First-principles data

CaYAgAl [F-43m], neutral Al antisite on the Ag site, 32-atom supercell, referenced to the pure elements | r2SCAN+SOC (remark: doubtful: it includes the strain energy of another functional's geometry) | formation energy: -0.16 eV
Li2CuO2 [C2/m], Cd substituting for Li, 1 in 12 | MVS | total spin magnetic moment of the cell: 5 Bohr magnetons | largest local spin magnetic moment μ_spin: 0.515 Bohr magnetons
CaPd₆Sn₆ [C2/m], Sb-on-Sn substitution (site 2 of 3), 1/12 substitution | DFT (r2SCAN) | a-axis length: 10.59 Å | b lattice parameter: 9.887 Å | lattice parameter c: 5.747 Å | average bond length at the dopant site (6 nearest neighbors): 2.765 Å | lattice volume change on a per-atom basis: 0.254 %
Zr₂Pt₂GaAl [P-6m2], neutral Ga antisite on the Zr site, 36-atom supercell, referenced to the pure elements | DFT (PBEsol) | formation energy: 1.44 eV
FeMn₄CoPt₄ [Amm2] | PET-OMat-S (machine-learned potential) | maximum phonon frequency at Γ (simulation cell): 268.6 1/cm | formation energy referenced to the Amm2 phases of FeCo₅Pt₄ and FeMn₅Pt₄: -10.76 meV atom⁻¹
Au₃In₃BiSb₂ [P3m1], Ga-on-Au substitution (next to 4 In and 4 Sb), 1/12 substitution | hybrid DFT (HSE06) (remark: doubtful) | ΔE_sub: 0.77 eV
TiV₅, thin film exposing the (110) face, t_film ≈ 14 Å, surface ∥ parent {211}_cubic, outermost V → Nb | BEEF-vdW | calculated electronic band gap: 0.00 eV
SnGe₆Si [Cm], neutral vacant Ge site (site 5 of 12), 32 atoms/cell | r2SCAN+SOC | electronic density of states near the Fermi level (within about 0.4 eV): 0.128 states/eV per atom
Sc₅SiTe₄ [I4/m] | DFT (r2SCAN) | a-axis length: 9.238 Å | lattice parameter c: 5.779 Å
Mn2Ir9Rh [P4/mmm], Zn substituting for Rh, 1 in 4 | MACE-MPA-0 (machine-learned potential) | ΔE_sub: -0.16 eV
NbRhCo₂ [P4/mmm], neutral vacant Rh site, 32 atoms/cell | hybrid DFT (HSE06) | electronic density of states near the Fermi level (within about 0.4 eV): 0.357 states/eV per atom
Cu₃Ga₃Se₂Te₄ [C2], Ni-on-Cu substitution (site 3 of 3), 16.7% Ni-doped | r2SCAN+rVV10 | calculated maximum gap around the Fermi energy: 0.345 eV | calculated electronic gap between occupied and empty levels: 0.345 eV
ZrTi₂InB [P2/m], Hf-on-Zr substitution, 1/6 substitution | DFT (r2SCAN) | a-axis length: 4.365 Å | b lattice parameter: 4.365 Å | lattice parameter c: 4.587 Å | average bond length at the dopant site (2 nearest neighbors): 2.273 Å | lattice volume change on a per-atom basis: -0.322 %
BaMgF₄ [Cmc2₁] | hybrid DFT (HSE06) | enthalpy of formation: -3.87 eV per atom
Ga₂Al₃O₈ [C2/m] | DFT (PBEsol) | Debye temperature ΘD from the average sound velocity: 654.1 K
TiTaW4 [Cmmm], (100) surface, 6.7 Å film | EAM (force field) | γ_surf: 2.17 J m⁻²